DFT results

crystal  symmetry  system  functional  remark  dissolution energy at saturation [eV]  ΔV on adding the solute [Å³ per solute atom]
tetragonal TaPd  P4/nmm, no. 129  dilute Si solute  r2SCAN  it replaces Ta  1.30  -5.9